First-principles data

AlSnTi2 [I-4m2]; DFT-r2SCAN; average partial charge on titanium by Bader partitioning 0.92 e; average partial charge on aluminum by Bader partitioning -0.47 e; average partial charge on tin by Bader partitioning -1.37 e